DFT results

1. CaSeO4·2H2O (C2/c): r2SCAN+rVV10 magnetization M 0.00 μB/atom
2. orthorhombic CuPtO2 (Pmmm, No. 47): PBE magnetization M 0.00 μB/atom
3. hexagonal TiNiAs (P-62m, No. 189): r2SCAN magnetization M 0.00 μB/atom
4. orthorhombic MnBi4 (Cmmm, No. 65): r2SCAN magnetization M 0.00 μB/atom
5. YCu2Si2 (P4/nmm): r2SCAN magnetization M 0.00 μB/atom
6. PbFCl-type lanthanum fluoride selenide: PBE magnetization M 0.00 μB/atom
7. BaCrP (P4/nmm): r2SCAN+rVV10 magnetization M 0.00 μB/atom
8. hexagonal Li12Ca4La (P-6m2, No. 187): r2SCAN magnetization M 0.00 μB/atom
9. Ta3Te2Cl5 (P-1): r2SCAN+rVV10 magnetization M 0.00 μB/atom
10. monoclinic CuFeO(OH)2F (P2_1, No. 4): r2SCAN+rVV10 magnetization M 0.00 μB/atom
11. tetragonal Tl2Nb2F11 (I4/mmm, No. 139): r2SCAN (remark: the magnetic order is undecided) magnetization M 0.07 μB/atom
12. triclinic CuCo2Mn3O8 (P-1, No. 2): r2SCAN magnetization M 0.29 μB/atom
13. rhombohedral ordered TiSn0.5Ge0.5O3 (R3, No. 146): r2SCAN+rVV10 magnetization M 0.00 μB/atom
14. tetragonal Cu3SbSe4 (I-42m, No. 121): PBE magnetization M 0.00 μB/atom
15. NH4VHCl2 (P21/m): r2SCAN magnetization M 0.00 μB/atom
16. tetragonal CrMnSn4 (P4/nbm, No. 125): r2SCAN magnetization M 0.00 μB/atom